First-principles data

The reaction [C6H6N]* + HfCp(OMe)3 → OMe* + [C6H6N]Hf(C5H5)(OMe)2 (HfCp(OMe)3 = (cyclopentadienyl)trimethoxohafnium) at a full inhibitor layer of aniline (bound by aniline + OH* → C6H6N* + H2O; 4.2 per nm²), less one molecule per cell, on amorphous HfO₂ with 6.7 OH/nm² (lateral cell area 1.19 nm², under 10 Pa of gas) was studied in transition-state theory on HSE06-D3(BJ)//r2SCAN+rVV10 (remark: not checked against measurements; from a constrained structure, not a true saddle; in the adsorbed product the ligand only bridges to the surface; one patch of a glass that a learned potential made; the products lie above the transition state; with estimated vibrations), where its log10 of the net rate per site in s⁻¹ at 150 °C, for this reaction in the absence of competing ones equals -11.8, its log10 of the net rate per site in s⁻¹ at 250 °C, for this reaction in the absence of competing ones equals -11.4 and its log10 of the net rate per site in s⁻¹ at 350 °C, for this reaction in the absence of competing ones equals -11.1.
Within rev-vdW-DF2//r2SCAN+rVV10, the reaction Ru(tmm)(CO)3 → Ru(tmm)(CO)2* + CO* (Ru(tmm)(CO)3 = tricarbonyl(trimethylenemethane)ruthenium) at a full inhibitor layer of 1,2,4-triazole (bound by triazole → C2H2N3* + ½ H2; 5.4 per nm²), less one molecule per cell, on bare Cu(111) (1.48 nm² cell) (remark: not checked against measurements; a spectator ligand has slipped on or left its metal; from a constrained structure, not a true saddle; the inhibitors move aside, over an unknown barrier) is found to have a ΔETS (vs. separated reactants) of 1.46 eV, an Ea from the adsorbed state of 1.89 eV and an ETS(inhibited) − ETS(uninhibited), each at its best site of 1.50 eV.